First-principles data

With phonons alone in PBEsol, at 300 K, we obtain for TaBeB [P63/mmc] an electron mean free path at 300 K of 40.4 nm.
With phonons alone in PBEsol, at 300 K, we obtain for V2Au3N [P-3m1] an electron mean free path at 300 K of 8.9 nm.
With the Boltzmann equation for a metal (on r²SCAN's electron-phonon coupling, with PBEsol's spin-orbit correction), we obtain for Mo3Ta2W [Amm2, No. 38] an electron mean free path at 300 K of 23.8 nm, a resistivity due to phonon scattering at 300 K, calculated with the r2SCAN functional and any correction for spin-orbit interaction of 4.68 uOhm cm, a r2SCAN square-wire resistivity ρ (w = 8 nm, T = 300 K, any SOC correction included) of 14.7 uOhm cm, an electron Drude lifetime τ_D at T = 300 K from r2SCAN, with spin–orbit correction if any of 26.1 fs, a ρ_max/ρ_min over directions (r2SCAN, SOC-corrected where applicable) of 1.44 and a phonon-limited resistivity at 300 K along the most conductive direction (r2SCAN, with any spin-orbit correction) of 4.13 uOhm cm.
Calculations on RuRh3In4 [Im-3m] with phonons alone in PBEsol, at 300 K yield an electron mean free path at 300 K of 65.6 nm.
Calculations on ErNi2P2 [I4/mmm, No. 139] with phonons alone in r²SCAN, at 300 K yield an electron mean free path at 300 K of 10.3 nm.
With phonons alone in PBEsol, at 300 K, we obtain for beta1-PdZn an electron mean free path at 300 K of 33.1 nm.
Calculations on NbZn2Ga [P4/mmm] with phonons alone in PBEsol, at 300 K yield an electron mean free path at 300 K of 25.3 nm.
Calculations on Al2NSiZr5 [Cc, No. 9] with phonons alone in r²SCAN, at 300 K yield an electron mean free path at 300 K of 1.6 nm and a phonon-limited electrical resistivity at 300 K of 207.35 uOhm cm.
Calculations on Ag9C3Ti4 [R-3m, No. 166] with phonons alone in PBEsol, at 300 K yield an electron mean free path at 300 K of 20.3 nm.
With phonons alone in PBEsol, at 300 K, we obtain for B2TiV [Amm2, No. 38] an electron mean free path at 300 K of 8.5 nm.
Calculations on Be5CoNi3 [I4mm, No. 107] with phonons alone in PBEsol, at 300 K yield an electron mean free path at 300 K of 15.0 nm.
Calculations on ZrBeC [P63/mmc] with phonons alone in PBEsol, at 300 K yield an electron mean free path at 300 K of 34.1 nm.
With phonons alone in PBEsol, at 300 K, we obtain for N5Sc3Zr2 [C2/m, No. 12] an electron mean free path at 300 K of 11.6 nm.
Calculations on scandium monoxide [Fm-3m, No. 225] with phonons alone in PBEsol, at 300 K yield an electron mean free path at 300 K of 2.9 nm.
With phonons alone in PBEsol, at 300 K, we obtain for Mg10N [P-3m1, No. 164] an electron mean free path at 300 K of 17.1 nm.
With phonons alone in PBEsol, at 300 K, we obtain for Al4B2Mo2Ru [Cmmm, No. 65] an electron mean free path at 300 K of 9.6 nm.
Calculations on S3Sc5Si2 [C2/m, No. 12] with phonons alone in PBEsol, at 300 K yield an electron mean free path at 300 K of 13.2 nm.
With phonons alone in PBEsol, at 300 K, we obtain for B2C2Ti3 [R-3m, No. 166] an electron mean free path at 300 K of 33.5 nm.